Crystal; System; Theory; Remark; Common logarithm of the fraction of sites occupied by the intact molecule at equilibrium at 250 °C, disregarding reactions
bare (110) face of molybdenum; "tetrakis(dimethylamido)molybdenum adsorbed on a full inhibitor layer of butanethiol (bound by BuSH → C4H9S* + ½ H2; 5.9 per nm²), less one molecule per cell,, in-plane cell area 1.54 nm², pressure of the gas 10 Pa"; transition-state theory on rev-vdW-DF2//r²SCAN+rVV10; "not checked against measurements; its electronic state is in doubt; with estimated vibrations"; -10.4
a-Ta2O5 slab with 4.7 surface OH per nm²; bis(acetylacetonato)dicarbonylruthenium adsorbed, in-plane cell area 1.27 nm², pressure of the gas 10 Pa; transition-state theory on r²SCAN+rVV10; "not checked against measurements; crowded by its periodic images; one patch of a glass that a learned potential made; the slab has a lower form"; -1.4
bare TiN(100) surface; isopropoxodimethylaluminium adsorbed, in-plane cell area 1.16 nm², pressure of the gas 10 Pa; transition-state theory on optB88-vdW//r²SCAN+rVV10; not checked against measurements; 0.0
methylated amorphous SiO2 with 2.8 × 10¹⁴ Si-CH3/cm² and 1.4 × 10¹⁴ OH/cm² (SiOCH model); WF6 adsorbed, in-plane cell area 1.45 nm², pressure of the gas 10 Pa; transition-state theory on optB88-vdW//r²SCAN+rVV10; "not checked against measurements; one patch of a glass that a learned potential made; the slab may have a lower form"; -6.6